With r2SCAN+rVV10, we obtain for triclinic C10H10Br8N2Sn (P-1, no. 2) a mean Bader basin volume V_Bader of N of 13.3 Å³, a mean Bader basin volume V_Bader of H of 5.1 Å³, a mean Bader basin volume V_Bader of Sn of 14.6 Å³, a mean Bader basin volume V_Bader of C of 10.3 Å³ and a mean Bader basin volume V_Bader of Br of 37.1 Å³.
With r2SCAN, we obtain for triclinic Pt(PO4)(OH) (P-1, no. 2) a mean Bader basin volume V_Bader of Pt of 12.3 Å³, a mean Bader basin volume V_Bader of H of 1.5 Å³, a mean Bader basin volume V_Bader of P of 2.8 Å³ and a mean Bader basin volume V_Bader of O of 13.5 Å³.
With r2SCAN, we obtain for tetragonal Pd6CuIn (P4/mmm, no. 123) a mean Bader basin volume V_Bader of Pd of 15.8 Å³, a mean Bader basin volume V_Bader of Cu of 11.4 Å³ and a mean Bader basin volume V_Bader of In of 14.2 Å³.
With r2SCAN, we obtain for Cr2NiPd6 (Fmmm) a mean Bader basin volume V_Bader of Cr of 10.3 Å³, a mean Bader basin volume V_Bader of Ni of 11.4 Å³ and a mean Bader basin volume V_Bader of Pd of 16.0 Å³.
With r2SCAN, we obtain for orthorhombic KMgRhF6 (Imma, no. 74) a mean Bader basin volume V_Bader of K of 23.2 Å³, a mean Bader basin volume V_Bader of Mg of 4.4 Å³, a mean Bader basin volume V_Bader of Rh of 12.1 Å³ and a mean Bader basin volume V_Bader of F of 14.9 Å³.
Calculations on orthorhombic Y2NiPdGa4 (Amm2, no. 38) with r2SCAN yield a mean Bader basin volume V_Bader of Y of 15.3 Å³, a mean Bader basin volume V_Bader of Ni of 16.7 Å³, a mean Bader basin volume V_Bader of Pd of 21.2 Å³ and a mean Bader basin volume V_Bader of Ga of 18.3 Å³.
Calculations on Ca3Ru2Zn9 (Immm) with r2SCAN yield a mean Bader basin volume V_Bader of Ca of 13.7 Å³, a mean Bader basin volume V_Bader of Ru of 21.0 Å³ and a mean Bader basin volume V_Bader of Zn of 18.6 Å³.
Calculations on CuAl (Cm) with r2SCAN yield a mean Bader basin volume V_Bader of Cu of 15.7 Å³ and a mean Bader basin volume V_Bader of Al of 10.6 Å³.
With r2SCAN, we obtain for Zr2Ti4C3As3 (C2/c) a mean Bader basin volume V_Bader of Zr of 12.4 Å³, a mean Bader basin volume V_Bader of Ti of 9.3 Å³, a mean Bader basin volume V_Bader of C of 14.5 Å³ and a mean Bader basin volume V_Bader of As of 22.2 Å³.
Calculations on orthorhombic Ca3Pd2Ga9 (Immm, no. 71) with r2SCAN yield a mean Bader basin volume V_Bader of Ca of 13.4 Å³, a mean Bader basin volume V_Bader of Pd of 20.8 Å³ and a mean Bader basin volume V_Bader of Ga of 19.5 Å³.
With r2SCAN+rVV10, we obtain for monoclinic Ag3Te2Se4 (C2/m, no. 12) a mean Bader basin volume V_Bader of Ag of 19.4 Å³, a mean Bader basin volume V_Bader of Te of 31.3 Å³ and a mean Bader basin volume V_Bader of Se of 26.0 Å³.
Calculations on orthorhombic Ni3Ir (Cmmm, no. 65) with r2SCAN yield a mean Bader basin volume V_Bader of Ni of 10.4 Å³ and a mean Bader basin volume V_Bader of Ir of 15.6 Å³.
Calculations on monoclinic tin(IV) sulfite (P2_1/c, no. 14) with r2SCAN yield a mean Bader basin volume V_Bader of Sn of 9.8 Å³, a mean Bader basin volume V_Bader of S of 12.9 Å³ and a mean Bader basin volume V_Bader of O of 15.5 Å³.
With r2SCAN+rVV10, we obtain for TlIn2AcBr6 (R3) a mean Bader basin volume V_Bader of Tl of 33.2 Å³, a mean Bader basin volume V_Bader of In of 32.7 Å³, a mean Bader basin volume V_Bader of Ac of 26.8 Å³ and a mean Bader basin volume V_Bader of Br of 39.0 Å³.
With r2SCAN, we obtain for LaNi6In6 (Immm) a mean Bader basin volume V_Bader of La of 20.6 Å³, a mean Bader basin volume V_Bader of Ni of 14.4 Å³ and a mean Bader basin volume V_Bader of In of 18.8 Å³.
Calculations on YCrF5 (P21/c) with r2SCAN+U yield a mean Bader basin volume V_Bader of Y of 12.6 Å³, a mean Bader basin volume V_Bader of Cr of 13.1 Å³ and a mean Bader basin volume V_Bader of F of 17.5 Å³.
Calculations on Dy5Si3C (P63/mcm) with r2SCAN yield a mean Bader basin volume V_Bader of Dy of 17.4 Å³, a mean Bader basin volume V_Bader of Si of 31.5 Å³ and a mean Bader basin volume V_Bader of C of 16.7 Å³.
Calculations on rhombohedral Ac2Rh (R-3m, no. 166) with r2SCAN+rVV10 yield a mean Bader basin volume V_Bader of Ac of 37.5 Å³ and a mean Bader basin volume V_Bader of Rh of 33.2 Å³.
With r2SCAN, we obtain for L21 Co2ZrAl a mean Bader basin volume V_Bader of Co of 17.2 Å³, a mean Bader basin volume V_Bader of Zr of 12.8 Å³ and a mean Bader basin volume V_Bader of Al of 9.0 Å³.
With r2SCAN, we obtain for orthorhombic MoPd5Pt2 (Pbam, no. 55) a mean Bader basin volume V_Bader of Mo of 12.7 Å³, a mean Bader basin volume V_Bader of Pd of 14.6 Å³ and a mean Bader basin volume V_Bader of Pt of 17.0 Å³.
Calculations on monoclinic Li2Co3O6 (Cc, no. 9) with r2SCAN+U yield a mean Bader basin volume V_Bader of Li of 3.0 Å³, a mean Bader basin volume V_Bader of Co of 6.9 Å³ and a mean Bader basin volume V_Bader of O of 11.8 Å³.
With r2SCAN, we obtain for FeRu2Ir (Pnma) a mean Bader basin volume V_Bader of Fe of 10.0 Å³, a mean Bader basin volume V_Bader of Ru of 13.8 Å³ and a mean Bader basin volume V_Bader of Ir of 15.5 Å³.
With r2SCAN, we obtain for Hf2ZrCu (P4/mmm) a mean Bader basin volume V_Bader of Hf of 20.3 Å³, a mean Bader basin volume V_Bader of Zr of 19.3 Å³ and a mean Bader basin volume V_Bader of Cu of 18.9 Å³.
Calculations on orthorhombic Np2Rh3Pt3 (Pmmm, no. 47) with r2SCAN yield a mean Bader basin volume V_Bader of Np of 16.6 Å³, a mean Bader basin volume V_Bader of Rh of 16.0 Å³ and a mean Bader basin volume V_Bader of Pt of 18.3 Å³.
With r2SCAN, we obtain for triclinic Ba2UO2(PO4)2 (P-1, no. 2) a mean Bader basin volume V_Bader of Ba of 25.0 Å³, a mean Bader basin volume V_Bader of U of 14.6 Å³, a mean Bader basin volume V_Bader of P of 2.9 Å³ and a mean Bader basin volume V_Bader of O of 16.3 Å³.
With r2SCAN, we obtain for monoclinic Rh3Te4 (C2/m, no. 12) a mean Bader basin volume V_Bader of Rh of 17.5 Å³ and a mean Bader basin volume V_Bader of Te of 25.7 Å³.
Calculations on monoclinic Rb2U3Po6 (C2/m, no. 12) with r2SCAN+rVV10 yield a mean Bader basin volume V_Bader of Rb of 31.2 Å³, a mean Bader basin volume V_Bader of U of 25.1 Å³ and a mean Bader basin volume V_Bader of Po of 53.7 Å³.
Calculations on orthorhombic Mg2Pt4Ga3 (Cmce, no. 64) with r2SCAN yield a mean Bader basin volume V_Bader of Mg of 6.2 Å³, a mean Bader basin volume V_Bader of Pt of 24.6 Å³ and a mean Bader basin volume V_Bader of Ga of 12.6 Å³.
With r2SCAN, we obtain for tetragonal U3Fe2C5 (I4/mmm, no. 139) a mean Bader basin volume V_Bader of U of 17.1 Å³, a mean Bader basin volume V_Bader of Fe of 10.1 Å³ and a mean Bader basin volume V_Bader of C of 10.6 Å³.
Calculations on Rb10Te4Se (I4/m) with r2SCAN+rVV10 yield a mean Bader basin volume V_Bader of Rb of 32.9 Å³, a mean Bader basin volume V_Bader of Te of 69.2 Å³ and a mean Bader basin volume V_Bader of Se of 56.0 Å³.
With r2SCAN+rVV10, we obtain for tetragonal CH3EuO7S (P4_3, no. 78) a mean Bader basin volume V_Bader of Eu of 14.7 Å³, a mean Bader basin volume V_Bader of H of 3.0 Å³, a mean Bader basin volume V_Bader of C of 6.3 Å³, a mean Bader basin volume V_Bader of S of 3.3 Å³ and a mean Bader basin volume V_Bader of O of 14.7 Å³.
Calculations on trigonal RhAuBi2 (P-3m1, no. 164) with r2SCAN yield a mean Bader basin volume V_Bader of Rh of 19.2 Å³, a mean Bader basin volume V_Bader of Au of 24.1 Å³ and a mean Bader basin volume V_Bader of Bi of 25.3 Å³.